First-principles data

Ba1 Ga2 Mg1 Zn2 (space group P3̄m1, No. 164), neutral vacant gallium site, 24-atom host supercell, chemical potentials taken from the elemental phases by mBEEF (remark: doubtful: it includes the strain energy of another functional's geometry) → defect formation energy 1.07 eV
B1 plutonium monosulphide by rMS-RPBEl → density of states within about 0.4 eV of the Fermi level 2.784 states/eV per atom, spin polarisation near the Fermi level 91.47 %, largest spin moment on one atom 5.445 μB
Co1 Mn6 Pt1 (space group P4/mmm, No. 123) by GGA-PBEsol (remark: doubtful) → lattice constant a 3.578 Å, lattice constant c 7.089 Å
In1 Ta3 (space group Pm3̄n, No. 223), cadmium-on-indium substitution, sublattice concentration 1/8 by HSE06 → density of states within about 0.4 eV of the Fermi level 0.960 states/eV per atom
Al1 In1 O6 Sc2 (space group Cm, No. 8) by LDA → hole mass (harmonic mean over directions) 2.916 m_e
Cu1 Fe1 Pd2 (space group P4/mmm, No. 123) by GGA-PBEsol → density of states within about 0.2 eV of the Fermi level 0.697 states/eV per atom, mean Fermi velocity 4.255 10⁵ m/s, spin polarisation near the Fermi level -51.09 %, shear modulus (Hill average) 68.52 GPa, Young's modulus (Hill average) 183.1 GPa, elastic constant C11 279.1 GPa
yttrium zirconate(0 1 0) surface (space group C2/m, No. 12), 9.4 Å thick by r²SCAN → ionization potential 6.03 eV
La2Pd2In (space group P4/mbm), neutral La vacancy, 30-atom cell, from the pure elements by HSE06 (remark: doubtful: it includes the strain energy of another functional's geometry) → defect formation energy 3.54 eV
Bi2 Pd1 Y6 (space group P31m, No. 157), neutral interstitial bismuth, 27-atom host supercell, chemical potentials taken from the elemental phases by HSE06 (remark: doubtful: it includes the strain energy of another functional's geometry) → defect formation energy -0.20 eV
InAl2P2As (space group I-4m2), (100) surface, 6.0 Å film by GGA-PBEsol → surface energy 0.88 J/m²
Br4 Ca1 Sn1 (space group C2/m, No. 12), neutral interstitial oxygen, 36-atom host supercell, chemical potentials taken from the elemental phases by LDA → defect formation energy -0.04 eV
Ag1 Ca2 Ga1 N1(0 1 0) surface (space group P2₁/m, No. 11), 5.4 Å thick by GGA-PBEsol → surface energy 1.05 J/m²
Cs1 Te5 Ti1 U1 (space group Pmma, No. 51) by r²SCAN → energy of formation -1.03 eV per atom
Cr1 N1 Si1 Ti1(112̄0) surface (space group R3m, No. 160), 8.7 Å thick by HSE06 → net moment 0.74 μB per atom
Co2 Mn1 Ni2 Pt4 (space group Immm, No. 71) by SevenNet-0 (machine-learned potential) → shear modulus (Hill average) 50.41 GPa, Young's modulus (Hill average) 139.6 GPa, highest zone-centre vibration of the computed cell 231.5 cm⁻¹, energy of mixing from MnPt4Ni4 and MnPt4Co4 in the I4/mmm structure -9.339 meV/atom, Poisson's ratio (Hill average) 0.384, longitudinal speed of sound in a polycrystal 4.261 km/s
C3 Si2 Ta1 (space group Cm, No. 8), neutral vacant tantalum site (site 1 of 2), supercell of 36 atoms by GGA-PBEsol → density of states within about 0.4 eV of the Fermi level 0.189 states/eV per atom